Simulation summary

1. CSi in P6₃/mmc: non-SCC DFTB (tight binding) E − E(P63mc, form 1) 1117 meV atom⁻¹
2. 15R-ZnS in R3m: LDA (remark: doubtful: it includes the strain energy of another functional's geometry) E − E(P63mc, form 1) -0.39 meV atom⁻¹